First-principles data

crystal & symmetry & system & functional & result \\
\hline
AlGaV$_{2}$O$_{8}$ & Cm, #8 & - & PBEsol & softest optical mode frequency at q = 0 (negative if unstable) 105.3 cm-1; mean high-frequency relative permittivity 5.386; polarization-averaged long-wavelength refractive index 2.321 \\
ordered Mg$_{0.4}$Zn$_{0.6}$Te & Imm2, #44 & - & PBEsol & softest optical mode frequency at q = 0 (negative if unstable) 37.67 cm-1; mean κ$_{lat}$ (T = 300 K) 8.267 W/(m·K); average lattice thermal conductivity of the isotopically pure crystal at 300 K 8.495 W/(m·K) \\
VNi$_{2}$Si$_{2}$ & I4/mmm, #139 & lattice fixed to that of TaNi$_{2}$Si$_{2}$ & PBEsol & softest optical mode frequency at q = 0 (negative if unstable) 134.1 cm-1 \\
Heusler MnCo$_{2}$Sn & - & shear strain of +1.12% between the [110] and [001] directions & PBEsol & softest optical mode frequency at q = 0 (negative if unstable) 205.9 cm-1 \\
Hg4SeTe3 & P3m1 & - & WC & softest optical mode frequency at q = 0 (negative if unstable) 18.20 cm-1 \\
Sc2GaN3 & C2/c & - & PBEsol & softest optical mode frequency at q = 0 (negative if unstable) 98.40 cm-1 \\
BaLuO$_{6}$I & P312, #149 & biaxially strained by +2% in the (0001) plane & r2SCAN & softest optical mode frequency at q = 0 (negative if unstable) 77.56 cm-1 \\
ScAl$_{4}$As$_{5}$ & I$\bar{4}$, #82 & - & MACE-MPA-0 (machine-learned potential) & softest optical mode frequency at q = 0 (negative if unstable) 81.78 cm-1 \\
Bi2Ti4O11 & C2/m & -1% biaxial strain in the (001) plane & r2SCAN & softest optical mode frequency at q = 0 (negative if unstable) -43.17 cm-1 \\
ordered SnSe$_{0.6}$Te$_{0.4}$ & Immm, #71 & lattice fixed to that of Pb$_{5}$Se$_{3}$Te$_{2}$ & PBEsol & softest optical mode frequency at q = 0 (negative if unstable) -70.07 cm-1 \\
Mg$_{2}$ZrRh$_{4}$In & P4/mmm, #123 & - & PET-OMat-S (machine-learned potential) & softest optical mode frequency at q = 0 (negative if unstable) 102.0 cm-1 \\
TiRh$_{2}$Al$_{3}$ & P4/mmm, #123 & biaxially strained by -0.75% in the (001) plane & r2SCAN & softest optical mode frequency at q = 0 (negative if unstable) 118.4 cm-1 \\
Ba$_{3}$Hf$_{2}$O$_{7}$ & I4/mmm, #139 & biaxially strained by +0.75% in the (100) plane & PBEsol & softest optical mode frequency at q = 0 (negative if unstable) 60.25 cm-1; mean high-frequency relative permittivity 4.556; polarization-averaged long-wavelength refractive index 2.135 \\
Li$_{2}$HgBr$_{2}$I$_{2}$ & P1, #1 & - & HSE06 & softest optical mode frequency at q = 0 (negative if unstable) 33.89 cm-1 \\
TlBiTe2 & R3m & - & HISS & softest optical mode frequency at q = 0 (negative if unstable) 37.53 cm-1 \\
CsNbTeO$_{6}$ & P312, #149 & - & r2SCAN & softest optical mode frequency at q = 0 (negative if unstable) 51.29 cm-1; mean high-frequency relative permittivity 3.271; polarization-averaged long-wavelength refractive index 1.808; double refraction (n$_{e}$ − n$_{o}$) -0.331 \\
Sr$_{2}$AuO$_{2}$Cl & R$\bar{3}$m, #166 & lattice fixed to that of Sr$_{2}$AuO$_{2}$Br & PBEsol & softest optical mode frequency at q = 0 (negative if unstable) 48.24 cm-1; mean high-frequency relative permittivity 3.745; polarization-averaged long-wavelength refractive index 1.935; double refraction (n$_{e}$ − n$_{o}$) -0.030 \\
ordered Cd$_{0.75}$Hg$_{0.25}$Te & R3m, #160 & - & Stillinger-Weber (force field) & softest optical mode frequency at q = 0 (negative if unstable) 31.55 cm-1 \\
YRu$_{2}$GeSi & I4mm, #107 & biaxially strained by +2% in the (001) plane & r2SCAN & softest optical mode frequency at q = 0 (negative if unstable) 122.1 cm-1 \\
Ba$_{3}$SrAg$_{4}$Se$_{6}$ & Cm, #8 & - & PET-OMat-S (machine-learned potential) & softest optical mode frequency at q = 0 (negative if unstable) 34.03 cm-1 \\
Si5C & P-6m2 & -1% uniaxial strain along [1-100] & r2SCAN & softest optical mode frequency at q = 0 (negative if unstable) 74.13 cm-1 \\
ordered In$_{0.5}$Al$_{0.5}$Au & P4/mmm, #123 & - & PBEsol & softest optical mode frequency at q = 0 (negative if unstable) 35.63 cm-1 \\
bismuth selenobromide (BiSeBr) & P6$_{3}$mc, #186 & +2.25% (0001) biaxial strain, out-of-plane dimension fixed & rVV10 & softest optical mode frequency at q = 0 (negative if unstable) 18.18 cm-1 \\
Cd2ZnS3 & P63mc & - & HSE06 & softest optical mode frequency at q = 0 (negative if unstable) 29.04 cm-1 \\
ZrCo$_{2}$Sb$_{2}$ & I4/mmm, #139 & - & SOGGA & softest optical mode frequency at q = 0 (negative if unstable) 80.48 cm-1 \\
SnTiO$_{3}$ & P2$_{1}$/m, #11 & +2.4% (010) biaxial strain, out-of-plane dimension fixed & rVV10 & softest optical mode frequency at q = 0 (negative if unstable) 52.63 cm-1 \\
Ag$_{2}$CdSiS$_{4}$ & Pmn2$_{1}$, #31 & biaxially strained by +1.2% in the (010) plane & r2SCAN & softest optical mode frequency at q = 0 (negative if unstable) 32.86 cm-1; mean high-frequency relative permittivity 5.769; polarization-averaged long-wavelength refractive index 2.402 \\
Pb$_{4}$SnS$_{5}$ & C2/m, #12 & - & PBEsol & softest optical mode frequency at q = 0 (negative if unstable) 44.37 cm-1 \\
ScNaTe$_{2}$ & P$\bar{4}$2$_{1}$m, #113 & lattice fixed to that of ScAgTe$_{2}$ & HSE06 & softest optical mode frequency at q = 0 (negative if unstable) -69.44 cm-1 \\
Zn$_{3}$Cd$_{2}$In$_{2}$S$_{8}$ & F222, #22 & biaxially strained by -3.6% in the (001) plane & PBEsol & softest optical mode frequency at q = 0 (negative if unstable) 35.54 cm-1 \\
InTe & Fm-3m & -2% uniaxial strain along [111] & HSE06 & softest optical mode frequency at q = 0 (negative if unstable) 79.10 cm-1 \\
ZrTiTe4Br4 & C2 & - & r2SCAN+D3(BJ) & softest optical mode frequency at q = 0 (negative if unstable) 50.91 cm-1 \\